amorphous In-Zn oxide (In:Zn = 1:5), Zn atom (bonded to 4 O at 1.94 to 2.12 Å), defect-free, quenched sample 1 by r²SCAN (remark: such values missed their lab check; a learned potential made the glass) -> ⁶⁷Zn NQCC (C_Q) 37.8 MHz, asymmetry parameter of the nuclear quadrupole interaction 0.47